crystal & case & theory & shortest interfacial N-W bond, adsorbate N to substrate W [angstrom] & largest N-N bond length change, adsorbed minus free molecule [angstrom] \\
\hline
adsorbed N$_{2}$ on bare W(110) & coverage 0.88 per nm², intact & r²SCAN+rVV10 & 2.06 & 0.242 \\